DFT results

HSE06 gives a neutral Si-on-Rh antisite in SrRh4Si3 (P4/mmm) (32-atom cell, from the pure elements) (remark: doubtful: it includes the strain energy of another functional's geometry) a formation energy of 1.79 eV.
GGA-PBEsol gives the Pb(Sc) defect in cubic scandium fluoride (ScF3) (Pm-3m) (1 out of 8) (remark: doubtful) a net spin magnetisation per cell of 0.481 Bohr magnetons and a maximum site-projected spin moment of 0.118 Bohr magnetons.
LDA gives a sheet of PtSSe (C2/m) (3 layers) an ionization potential of 5.51 eV.
r²SCAN+rVV10 predicts that the As(Co)^{0} defect in tetragonal lanthanum cobalt arsenide (LaCoAs2) (P4/nmm) (32-atom host supercell, chemical potentials taken from the elemental phases) (remark: doubtful: it includes the strain energy of another functional's geometry) has a formation energy of 1.56 eV.
r²SCAN+SOC gives tetragonal intermetallic Ta2TiNb12 (I4/m) a near-Fermi-level density of states (DOS, window half-width ≈ 0.4 eV) of 1.379 states/eV per atom and an enthalpy of mixing ΔH_mix from the I4/m end members TiNb4 and TaNb4 of 0.523 meV/atom.
r²SCAN+rVV10 predicts that Sc4ZrTi6Mn5P8 (Cmm2) (remark: doubtful) has a near-Fermi-level density of states (DOS, window half-width ≈ 0.4 eV) of 0.553 states/eV per atom, a degree of spin polarisation around EF of 13.42 % and a maximum site-projected spin moment of 3.875 Bohr magnetons.
r²SCAN+SOC predicts that NiAs-type TiSe (P63/mmc) has a near-Fermi-level density of states (DOS, window half-width ≈ 0.2 eV) of 0.646 states/eV per atom and an average vF of 2.460 10⁵ m/s.
HSE06 predicts that the V(O)^{0} defect (site 4 of 4) in orthorhombic strontium gallium oxide (SrGa4O7) (Pmn21) (48-atom host supercell, chemical potentials taken from the elemental phases) (remark: doubtful: the cell isn't fully relaxed) has a formation energy of 4.53 eV.
HSE06 gives the (1 0 1) tetragonal intermetallic Mg5Pd surface (P4/mmm) (film 12.4 angstroms in thickness) (remark: doubtful: it includes the strain energy of another functional's geometry) a surface energy per unit area of 0.85 J m⁻².
MS2 gives monoclinic Pb3Sn3SeTe5 (P2/m) (remark: doubtful: it includes the strain energy of another functional's geometry) an enthalpy of formation of -0.33 eV atom⁻¹.
GGA-PBEsol predicts that the (100) surface of ScPd2Cu (I4/mmm) (4.0 Å film) has a WF of 4.05 eV.
HSE06 gives the (1 0 1) tetragonal intermetallic Hf5NbFe4 surface (P4/mmm) (film 9.2 angstroms in thickness) a theoretical bandgap of 0.00 eV.
BEEF-vdW gives the (1 0 0) orthorhombic MgZn2S2Se surface (Imm2) (film 9.7 angstroms in thickness) an EA of 3.82 eV.
MS-B86bl gives the Cl(Se) defect in orthorhombic ordered BaSe0.5Te0.5 (Pmmn) (1 out of 8) (remark: doubtful: it includes the strain energy of another functional's geometry) an energy of substitution of 0.38 eV.
HSE06 gives orthorhombic intermetallic CaIrIn2 (Cmcm) a theoretical bandgap of 0.00 eV.
HSE06 gives the (100) surface of CsAlCl4 (Pnma) (5.8 Å film) a surface energy per unit area of 0.05 J m⁻².
GGA-PBEsol gives Ti substituting for Hf in a sheet of HfS2 (11.1% Ti) an ionization potential of 6.23 eV.
GGA-PBEsol gives the V(Sb)^{0} defect (9-fold site) in orthorhombic potassium sodium indium antimonide (K2NaInSb2) (Cmce) (24-atom host supercell, chemical potentials taken from the elemental phases) a formation energy of 1.82 eV.
r²SCAN+D3(BJ)-ATM predicts that triclinic tin gold fluoride (SnAu2F8) (P-1) has a mean atomic volume of 14.6 Å³/atom.
r²SCAN+SOC gives the (1 1 0) tetragonal intermetallic CaLaZn surface (I4mm) (film 7.6 angstroms in thickness) (remark: doubtful: it includes the strain energy of another functional's geometry) a surface energy per unit area of 0.71 J m⁻².
GGA-PBEsol gives the (0 1 0) monoclinic CsAsH2 surface (Cm) (film 11.9 angstroms in thickness) an ionization potential of 3.49 eV.
HSE06 predicts that a neutral Sc vacancy (13-fold site) in Sc6NiGa2 (P-62m) (27-atom cell, from the pure elements) (remark: doubtful: it includes the strain energy of another functional's geometry) has a formation energy of 2.45 eV.
PET-OMat-S (machine-learned potential) gives orthorhombic ordered Al0.8In0.2P0.4Sb0.6 (Imm2) an incompressibility of 56 GPa.
GGA-PBEsol predicts that a substitutional B impurity at the Zn site (site 2 of 2) in orthorhombic CdZn2Te3 (C2221) (sublattice concentration 1/8) (remark: doubtful: it relaxed to a cell whose proportions differ from the given one's by over 8%) has a net spin magnetisation per cell of 0.112 Bohr magnetons and a maximum site-projected spin moment of 0.024 Bohr magnetons.